{"formula": "MgRh3In2 intermetallic", "sg": "P-3m1", "case": "(10-10) surface, 11.6 Å thick film", "xc": "HSE03", "density of states within about 0.2 eV of the Fermi energy [states/eV per atom]": 0.297}
{"formula": "scheelite-type KReO4", "case": "neutral Re vacancy, periodic cell with 24 atoms", "xc": "rMS-RPBEl", "calculated largest energy gap near the Fermi level [eV]": 1.817, "calculated occupied-unoccupied gap [eV]": 0.387}